SbAsSSeI2 (Pm), (1+1) SL; PBE+D3(BJ); formation energy -0.41 eV/atom
AgAuCu2Sn2 (P4/mmm), (2+2) SL; DFT-PBEsol; volume 17.7 Å³/atom